DFT results

1. InGaZnO₄ in the amorphous phase, O atom (bonded to 4 In; 3.62 Å from the defect) at an O vacancy (charge 0; the missing O was bonded to 3 In and 1 Ga; nearest metals In at 1.9 Å, In at 2.0 Å, In at 2.5 Å, Ga at 2.5 Å and Ga at 2.9 Å): r2SCAN (remark: not checked against measurements; a learned potential made the glass; with the core hole its sign may differ) initial-state oxygen 1s core-electron binding energy minus its mean value in the film without defects -0.23 eV, initial-state oxygen 1s core-electron binding energy minus that of the same atom without the defect -0.29 eV